transition-state theory on optB88-vdW//r2SCAN+rVV10 run on amorphous SiO2 with 4.1 OH per nm², (cyclopentadienyl)indium adsorbed on a full inhibitor layer of (dimethylamino)trimethylsilane (bound by SiMe3(NMe2) + H* → SiC3H9* + C2H7N; 2.8 per nm²), 1.45 nm² cell (remark: not checked against measurements; one patch of a glass that a learned potential made; the slab has a lower form; with estimated vibrations) finished: activation energy of non-dissociative desorption at 250 °C (Arrhenius) = 0.47 eV, decadic logarithm of the molecular desorption rate constant in s⁻¹ at 150 °C = 10.5, decadic logarithm of the molecular desorption rate constant in s⁻¹ at 250 °C = 11.6, decadic logarithm of the molecular desorption rate constant in s⁻¹ at 350 °C = 12.3
transition-state theory on r2SCAN+rVV10 run on non-crystalline Si₃N₄ with 4.3 surface NH₂ and 4.3 surface NH per square nanometer, tetrakis(tert-butoxo)hafnium adsorbed, cell footprint 2.33 nm² (remark: not checked against measurements; one patch of a glass that a learned potential made; the slab has a lower form) finished: activation energy of non-dissociative desorption at 250 °C (Arrhenius) = 1.40 eV, base-10 logarithm of the Arrhenius A factor for non-dissociative desorption in s⁻¹ at 250 °C = 24.1, decadic logarithm of the molecular desorption rate constant in s⁻¹ at 150 °C = 7.4, decadic logarithm of the molecular desorption rate constant in s⁻¹ at 250 °C = 10.6, decadic logarithm of the molecular desorption rate constant in s⁻¹ at 350 °C = 12.7
transition-state theory on optB88-vdW//r2SCAN+rVV10 run on Cu native-oxide surrogate, Cu₂O(100) with 5.6 bridging OH per square nanometer, WCl5 adsorbed, cell footprint 1.43 nm² (remark: not checked against measurements; a lower, reacted state exists; an electron probably moves on adsorption; includes a rearrangement of the surface) finished: activation energy of non-dissociative desorption at 250 °C (Arrhenius) = 1.67 eV, decadic logarithm of the molecular desorption rate constant in s⁻¹ at 150 °C = -2.3, decadic logarithm of the molecular desorption rate constant in s⁻¹ at 250 °C = 1.5, decadic logarithm of the molecular desorption rate constant in s⁻¹ at 350 °C = 4.1, decadic logarithm of the molecular desorption rate constant in s⁻¹ at 450 °C = 5.9
transition-state theory on optB88-vdW//r2SCAN+rVV10 run on a-HfO₂ (6.7 OH/nm²), HfI4 adsorbed on a full inhibitor layer of acetylacetone (enol) (bound by Hacac + OH* → C5H7O2* + H2O; 3.3 per nm²), less one molecule per cell,, cell footprint 1.19 nm² (remark: not checked against measurements; one patch of a glass that a learned potential made; with estimated vibrations) finished: activation energy of non-dissociative desorption at 250 °C (Arrhenius) = 1.32 eV, decadic logarithm of the molecular desorption rate constant in s⁻¹ at 150 °C = 2.8, decadic logarithm of the molecular desorption rate constant in s⁻¹ at 250 °C = 5.8, decadic logarithm of the molecular desorption rate constant in s⁻¹ at 350 °C = 7.8
transition-state theory on rev-vdW-DF2//r2SCAN+rVV10 run on bare Cu(111) surface, tetrakis(dimethylamido)hafnium adsorbed on a full inhibitor layer of 1,3-dimethylimidazol-2-ylidene (bound by IMe → C5H7N2* + ½ H2; 3.4 per nm²), less one molecule per cell,, cell footprint 1.48 nm² (remark: not checked against measurements; with estimated vibrations) finished: activation energy of non-dissociative desorption at 250 °C (Arrhenius) = 0.73 eV, decadic logarithm of the molecular desorption rate constant in s⁻¹ at 150 °C = 10.4, decadic logarithm of the molecular desorption rate constant in s⁻¹ at 250 °C = 12.1
transition-state theory on HSE06-D3(BJ)//r2SCAN+rVV10 run on a-Al₂O₃ (7.2 OH/nm²), (tert-butyl)phosphine adsorbed, cell footprint 1.11 nm² (remark: not checked against measurements; one patch of a glass that a learned potential made; the slab has a lower form) finished: activation energy of non-dissociative desorption at 250 °C (Arrhenius) = 0.94 eV, decadic logarithm of the molecular desorption rate constant in s⁻¹ at 150 °C = 5.9, decadic logarithm of the molecular desorption rate constant in s⁻¹ at 250 °C = 8.1, decadic logarithm of the molecular desorption rate constant in s⁻¹ at 350 °C = 9.5, decadic logarithm of the molecular desorption rate constant in s⁻¹ at 450 °C = 10.6
transition-state theory on rev-vdW-DF2//r2SCAN+rVV10 run on bare Mo(110) surface, MoO2Cl2 adsorbed on a full inhibitor layer of acetic acid (bound by AcOH → C2H3O* + O* + ½ H2; 3.9 per nm²), cell footprint 1.54 nm² (remark: not checked against measurements; with estimated vibrations) finished: activation energy of non-dissociative desorption at 400 °C (Arrhenius) = 1.59 eV, decadic logarithm of the molecular desorption rate constant in s⁻¹ at 250 °C = 2.8, decadic logarithm of the molecular desorption rate constant in s⁻¹ at 400 °C = 6.3, decadic logarithm of the molecular desorption rate constant in s⁻¹ at 550 °C = 8.4
transition-state theory on HSE06-D3(BJ)//r2SCAN+rVV10 run on a-TiO₂ (4.1 OH/nm²), MoO2Cl2 adsorbed, cell footprint 1.46 nm² (remark: not checked against measurements; one patch of a glass that a learned potential made) finished: activation energy of non-dissociative desorption at 250 °C (Arrhenius) = 1.30 eV, decadic logarithm of the molecular desorption rate constant in s⁻¹ at 150 °C = 3.0, decadic logarithm of the molecular desorption rate constant in s⁻¹ at 250 °C = 5.9, decadic logarithm of the molecular desorption rate constant in s⁻¹ at 350 °C = 7.9, decadic logarithm of the molecular desorption rate constant in s⁻¹ at 450 °C = 9.4